Computed values

Calculations on a (010) slab of Y2ScGaN4 (space group Cm) (6.5 Å thick film) with r2SCAN meta-GGA yield an E_vac − E_VBM of 3.27 eV. Calculations on Al substituting for Si (site 2 of 4) in MoSi2C3 (space group P3m1) (1 in 16) with rev-vdW-DF2 (remark: doubtful: it includes the strain energy of another functional's geometry) yield a substitution energy E_sub of 0.80 eV. Calculations on chlorine-site tellurium in ordered Cs0.5Rb0.5Cl (space group P4/mmm) (1 out of 16) with PW91 yield a total spin magnetic moment of the cell of 1 μ_B and a largest single-site spin moment (m_max) of 0.752 μ_B. Calculations on Li substituting for Sn in PbSnSSe (space group R3m) (25% Li) with mBJ yield a theoretical largest spacing between adjacent energy levels near the Fermi level of 0.244 eV and a theoretical HOMO-LUMO gap of 0.000 eV. Calculations on TiPdSi2 (space group Pmc2_1) with PET-OMAD-S (machine-learned potential) yield a mean atomic volume of 14.5 Å³/atom. Calculations on RuPtRh2Ni2 (space group C2/m) with SevenNet-0 (machine-learned potential) yield a formation energy from the elements of 0.04 eV per atom. Calculations on ScIn3C3 (space group P-6m2) with DFT (PBEsol) yield an electronic DOS in a window of about ±0.2 eV centered on the Fermi energy of 0.652 states/eV per atom, a G_Hill of 23.21 GPa, a Hill Young's modulus EH of 64.32 GPa, an elastic modulus C11 of 160.4 GPa, an elastic modulus C12 of 111.6 GPa and an elastic modulus C13 of 52.86 GPa. With EAM (force field), we obtain for Fe3NiAu4 (space group P2/m) a G_Hill of 39.28 GPa, a Hill Young's modulus EH of 108.4 GPa and a maximum zone-centre vibrational frequency of the computational cell of 209.1 cm-1.